We ran HISS + transition-state theory with a kT/h prefactor on V_O near the a-SiO2/β-Ga2O3(010) interface (0.8 Å into the β-Ga2O3 from interface 1, total charge +1, reaction: H in the O vacancy → the vacancy + H on a nearby anion) (remark: one path at one site in one model; may include a change elsewhere in the stack; the products have a lower arrangement; not checked against measurements) and found that its zero-point-corrected log10 of the reverse reaction rate in s⁻¹ at 125 °C is -0.2 and its zero-point-corrected log10 of the reverse reaction rate in s⁻¹ at 400 °C is 5.4. We ran transition-state theory on r2SCAN+rVV10 on the reaction Si2H6(g) → Si2H5* + H* (dissociative adsorption) at the two atoms of one dimer (bare Si and bare Si) on clean Si(001)-(2×1) surface, ε_xx = ε_yy = −1.5% (2.29 nm² cell) (remark: this method missed its lab check on barriers) and found that its base-10 logarithm of the rate constant (s⁻¹) at 800 °C, with the adsorbed state as the initial state is 10.7 and its base-10 logarithm of the rate constant (s⁻¹) at 1000 °C, with the adsorbed state as the initial state is 10.8. We ran HSE06-D3(BJ)//r2SCAN+rVV10 on the reaction N-[C3H7Cl2Si]* + Hf(NMe2)4 → N-Hf(NMe2)3* + [C3H7Cl2Si]NMe2 (Hf(NMe2)4 = tetrakis(dimethylamido)hafnium) at a full inhibitor layer of trichloro(propyl)silane (bound by Si(nPr)Cl3 + H* → SiC3H7Cl2* + HCl; 2.6 per nm²), less one molecule per cell, on amorphous Si3N4 with 4.3 NH2 and 4.3 NH per nm² (1.16 nm² cell) (remark: not checked against measurements; its edge-sharing tetrahedra may be unusually reactive; one patch of a glass that a learned potential made; the slab has a lower form) and found that its ΔE_r for forming the adsorbed products from the non-interacting reactants is -0.50 eV. We ran r2SCAN+rVV10 on Ce-doped orthorhombic Pbcn HfO2 with 6.25% of cation sites doped (clamped to the polar phase's (001) plane at 0% biaxial strain, in its own lowest orientation, one quasi-random Hf30Ce2O64 cell) (remark: not checked against measurements) and found that its energy relative to the polar orthorhombic Pca2_1 film is 81.1 meV per formula unit.